First-principles data

Calculations on a Ga atom (bonded to 4 O; 3.48 Å from the defect) at an O vacancy (charge 0; the missing O was bonded to 1 In, 1 Ga and 1 Zn; nearest metals Zn at 1.3 Å, Ga at 2.0 Å, In at 2.4 Å, Ga at 3.2 Å and Ga at 3.5 Å) in a-InGaZnO$_{4}$ model prepared by cooling at 270 K/ps with HSE06 on r2SCAN geometries (remark: such values missed their lab check; a learned potential made the glass) yield a quadrupole coupling C_Q of ⁷¹Ga of -23.4 MHz.

With DFT (r2SCAN), we obtain for a Ga atom (neighbours O at 1.78, 1.84 and 1.91 Å; H at 1.67 Å; nearest metal Zn at 2.90 Å; 1.67 Å from the defect) at an O vacancy holding one H (charge -1; as H on metal; the missing O was bonded to 2 Ga and 2 Zn; nearest metals Zn at 1.9 Å, Ga at 2.1 Å, Ga at 2.1 Å, Zn at 2.2 Å and Zn at 3.2 Å) in amorphous Ga-Zn mixed oxide with a molar Ga-to-Zn ratio of 1:1 (remark: such values missed their lab check; a learned potential made the glass; metals trap two of the electrons, and in HSE06 such forms are almost never as stable as charge +1; the sign means little, as η is near 1) a quadrupole coupling C_Q of ⁷¹Ga of 21.8 MHz and a field-gradient asymmetry η of 0.99.

With HSE06 on r2SCAN geometries, we obtain for a Ga atom (bonded to 4 O; 3.42 Å from the defect) at interstitial H (charge -1; as H on metal; nearest metals In at 1.8 Å, Zn at 2.0 Å, In at 2.8 Å, Ga at 2.9 Å and Zn at 3.2 Å) in a-InGaZnO (In:Ga:Zn = 1:3:2) (remark: such values missed their lab check; a learned potential made the glass; usually not the lowest form at this charge) a quadrupole coupling C_Q of ⁷¹Ga of 13.6 MHz.

With HSE06 on r2SCAN geometries, we obtain for a Ga atom (bonded to 4 O; 3.97 Å from the defect) at interstitial H (charge +1; as a hydroxyl; nearest metals Ga at 2.4 Å, Zn at 2.5 Å, Ga at 3.1 Å, In at 3.2 Å and Zn at 3.7 Å) in a-InGaZnO (In:Ga:Zn = 3:2:1) (remark: such values missed their lab check; a learned potential made the glass) a quadrupole coupling C_Q of ⁷¹Ga of -13.3 MHz.

With LAK on r2SCAN geometries, we obtain for a Ga atom (bonded to 5 O; 3.43 Å from the defect) at interstitial H (charge -1; as H on metal; nearest metals Ga at 1.6 Å, Zn at 2.1 Å, Ga at 2.7 Å, Ga at 3.1 Å and Ga at 3.2 Å) in a-InGaZnO (In:Ga:Zn = 1:2:1) (remark: such values missed their lab check; a learned potential made the glass; usually not the lowest form at this charge; includes a lasting rearrangement of the glass) a quadrupole coupling C_Q of ⁷¹Ga of -20.2 MHz.

With HSE06 on r2SCAN geometries, we obtain for a Ga atom (bonded to 4 O; 3.49 Å from the defect) at interstitial H (charge -1; as H on metal; nearest metals Ga at 1.7 Å, In at 2.0 Å, Ga at 3.1 Å, Ga at 3.2 Å and Ga at 3.2 Å) in amorphous In-Ga mixed oxide with a molar In-to-Ga ratio of 1:5 (remark: such values missed their lab check; a learned potential made the glass; usually not the lowest form at this charge; includes a lasting rearrangement of the glass) a quadrupole coupling C_Q of ⁷¹Ga of 28.6 MHz.

Calculations on a Ga atom (bonded to 4 O at 1.81 to 1.91 Å) in amorphous In-Ga-Zn oxide (In:Ga:Zn = 5:1:3) (defect-free, quenched sample 2) with LAK on r2SCAN geometries (remark: such values missed their lab check; a learned potential made the glass) yield a quadrupole coupling C_Q of ⁷¹Ga of 19.8 MHz.

Calculations on a Ga atom (bonded to 4 O at 1.83 to 1.89 Å) in a-InGaZnO (In:Ga:Zn = 1:3:6) (defect-free quenched configuration #3) with r2SCAN with semicore states (remark: such values missed their lab check; a learned potential made the glass) yield a quadrupole coupling C_Q of ⁷¹Ga of 17.4 MHz.

With HSE06 on r2SCAN geometries, we obtain for a Ga atom (bonded to 4 O; 3.63 Å from the defect) at interstitial H (charge -1; as H on metal; nearest metals Zn at 1.6 Å, Zn at 1.9 Å, Zn at 2.8 Å, Zn at 3.0 Å and In at 3.1 Å) in a-InGaZnO (In:Ga:Zn = 2:1:3) (remark: such values missed their lab check; a learned potential made the glass; the structure isn't a minimum in HSE06; usually not the lowest form at this charge) a quadrupole coupling C_Q of ⁷¹Ga of 16.7 MHz.

Calculations on a Ga atom (bonded to 4 O; 2.83 Å from the defect) at an O vacancy (charge 0; the missing O was bonded to 3 Ga; nearest metals Ga at 1.4 Å, Ga at 1.6 Å, Ga at 2.1 Å, Ga at 2.8 Å and Ga at 3.4 Å) in a-InGaZnO (In:Ga:Zn = 1:4:1) with DFT (r2SCAN) (remark: such values missed their lab check; a learned potential made the glass) yield a quadrupole coupling C_Q of ⁷¹Ga of -14.2 MHz and a field-gradient asymmetry η of 0.16.

With HSE06 on r2SCAN geometries, we obtain for a Ga atom (bonded to 4 O and 1 H; to 5 O without the defect; 1.86 Å from the defect) at an O vacancy holding one H (charge -1; as H on metal; the missing O was bonded to 4 Ga; nearest metals Ga at 1.9 Å, Ga at 2.1 Å, Ga at 2.2 Å, Ga at 2.3 Å and Ga at 3.2 Å) in am-Ga$_{2}$O$_{3}$ (remark: such values missed their lab check; a learned potential made the glass; metals trap two of the electrons, and in HSE06 such forms are almost never as stable as charge +1; the sign means little, as η is near 1) a quadrupole coupling C_Q of ⁷¹Ga of 8.4 MHz.

Calculations on a Ga atom (bonded to 5 O; 3.89 Å from the defect) at interstitial H (charge -1; as H on metal; nearest metals Ga at 1.5 Å, Ga at 2.2 Å, Ga at 2.8 Å, Ga at 3.1 Å and Ga at 3.7 Å) in amorphous In-Ga mixed oxide with a molar In-to-Ga ratio of 1:2 with DFT (r2SCAN) (remark: such values missed their lab check; a learned potential made the glass; usually not the lowest form at this charge; includes a lasting rearrangement of the glass; the sign means little, as η is near 1) yield a quadrupole coupling C_Q of ⁷¹Ga of -15.3 MHz and a field-gradient asymmetry η of 0.96.

With DFT (r2SCAN), we obtain for a Ga atom (bonded to 4 O; 3.80 Å from the defect) at interstitial H (charge -1; as a hydroxyl; nearest metals In at 2.6 Å, In at 2.7 Å, Ga at 2.8 Å, In at 2.8 Å and In at 3.0 Å) in amorphous In-Ga oxide (In:Ga = 1:1) (remark: such values missed their lab check; a learned potential made the glass; the structure isn't a minimum in HSE06; metals trap two of the electrons, and in HSE06 such forms are almost never as stable as charge +1; includes a lasting rearrangement of the glass) a quadrupole coupling C_Q of ⁷¹Ga of -10.5 MHz and a field-gradient asymmetry η of 0.56.

With HSE06 on r2SCAN geometries, we obtain for a Ga atom (bonded to 4 O at 1.82 to 1.93 Å) (the lower in coupling of 2 such) in amorphous Ga-Zn mixed oxide with a molar Ga-to-Zn ratio of 2:1 (defect-free quenched configuration #2) (remark: such values missed their lab check; a learned potential made the glass) a quadrupole coupling C_Q of ⁷¹Ga of 24.0 MHz.

With DFT (r2SCAN), we obtain for a Ga atom (bonded to 5 O at 1.84 to 2.04 Å) in amorphous Ga-Zn oxide (Ga:Zn = 5:1) (defect-free, quenched sample 2) (remark: such values missed their lab check; a learned potential made the glass; the sign means little, as η is near 1) a quadrupole coupling C_Q of ⁷¹Ga of -8.5 MHz and a field-gradient asymmetry η of 0.90.

Calculations on a Ga atom (bonded to 4 O; to 5 O without the defect; 3.85 Å from the defect) at an O vacancy (charge 0; the missing O was bonded to 1 In and 3 Zn; nearest metals In at 1.5 Å, Zn at 1.5 Å, Zn at 2.4 Å, Zn at 2.9 Å and In at 3.5 Å) in amorphous In-Ga-Zn oxide (In:Ga:Zn = 5:1:6) with HSE06 on r2SCAN geometries (remark: such values missed their lab check; a learned potential made the glass; it may ionize in a larger cell) yield a quadrupole coupling C_Q of ⁷¹Ga of 24.0 MHz.

With LAK on r2SCAN geometries, we obtain for a Ga atom (bonded to 4 O; 3.37 Å from the defect) at interstitial H (charge +1; as a hydroxyl; nearest metals Zn at 2.4 Å, In at 2.7 Å, In at 2.7 Å, In at 2.7 Å and Ga at 3.4 Å) in amorphous In-Ga-Zn oxide (In:Ga:Zn = 3:1:2) (remark: such values missed their lab check; a learned potential made the glass) a quadrupole coupling C_Q of ⁷¹Ga of -12.8 MHz.

Calculations on a Ga atom (bonded to 4 O; to 6 O without the defect; 3.73 Å from the defect) at an O vacancy (charge +2; the missing O was bonded to 4 In; nearest metals In at 2.1 Å, In at 2.2 Å, In at 2.6 Å, In at 2.9 Å and In at 3.5 Å) in a-InGaZnO (In:Ga:Zn = 2:1:1) with HSE06 on r2SCAN geometries (remark: such values missed their lab check; a learned potential made the glass) yield a quadrupole coupling C_Q of ⁷¹Ga of 15.1 MHz.

Calculations on a Ga atom (bonded to 4 O; 1.72 Å from the defect) at an O vacancy (charge +2; the missing O was bonded to 2 In, 1 Ga and 1 Zn; nearest metals Ga at 1.7 Å, Zn at 2.1 Å, In at 2.4 Å, In at 2.5 Å and In at 3.5 Å) in a-InGaZnO (In:Ga:Zn = 2:3:1) with DFT (r2SCAN) (remark: such values missed their lab check; a learned potential made the glass; includes a lasting rearrangement of the glass) yield a quadrupole coupling C_Q of ⁷¹Ga of 16.1 MHz and a field-gradient asymmetry η of 0.55.

With LAK on r2SCAN geometries, we obtain for a Ga atom (with a share of the trapped electrons; neighbours O at 1.91, 1.98, 2.05 and 2.27 Å; nearest metal Ga at 2.56 Å; 1.57 Å from the defect) at an O vacancy (charge 0; the missing O was bonded to 2 Ga and 1 Zn; nearest metals Ga at 1.6 Å, Ga at 1.6 Å, Zn at 2.9 Å, Zn at 3.4 Å and Zn at 3.4 Å) in amorphous Ga-Zn mixed oxide with a molar Ga-to-Zn ratio of 1:2 (remark: such values missed their lab check; a learned potential made the glass; includes a lasting rearrangement of the glass) a quadrupole coupling C_Q of ⁷¹Ga of -22.7 MHz and a field-gradient asymmetry η of 0.72.

Calculations on a Ga atom (bonded to 4 O; 2.39 Å from the defect) at interstitial H (charge -1; as H on metal; nearest metals In at 1.8 Å, In at 2.0 Å, Ga at 2.4 Å, In at 2.9 Å and In at 3.5 Å) in amorphous In-Ga mixed oxide with a molar In-to-Ga ratio of 3:1 with HSE06 on r2SCAN geometries (remark: such values missed their lab check; a learned potential made the glass; usually not the lowest form at this charge; includes a lasting rearrangement of the glass) yield a quadrupole coupling C_Q of ⁷¹Ga of -13.6 MHz.

Calculations on a Ga atom (bonded to 4 O; 2.72 Å from the defect) at an O vacancy holding one H (charge +1; as H on metal; the missing O was bonded to 2 In and 1 Ga; nearest metals In at 2.0 Å, In at 2.1 Å, Ga at 2.8 Å, In at 3.1 Å and Ga at 3.2 Å) in amorphous In-Ga mixed oxide with a molar In-to-Ga ratio of 2:1 with DFT (r2SCAN) (remark: such values missed their lab check; a learned potential made the glass; includes a lasting rearrangement of the glass) yield a quadrupole coupling C_Q of ⁷¹Ga of -20.1 MHz and a field-gradient asymmetry η of 0.27.